Simulation summary

AgHS (space group Aem2); PET-OMat-S+D3(BJ) (machine-learned potential) (remark: doubtful: it relaxed to a cell whose proportions differ from the given one's by over 8%); lowest zone-center optical phonon frequency (negative if imaginary): 41.14 cm⁻¹
Y$_{2}$CuO$_{2}$ (space group I4/mmm); HSE06; lowest zone-center optical phonon frequency (negative if imaginary): 68.51 cm⁻¹
RuRh3Al4 (space group P4/mmm); r²SCAN; lowest zone-center optical phonon frequency (negative if imaginary): 98.60 cm⁻¹
L12 TiAl3 (space group Pm-3m), +1% biaxial strain in the (001) plane; EAM (force field); lowest zone-center optical phonon frequency (negative if imaginary): 218.6 cm⁻¹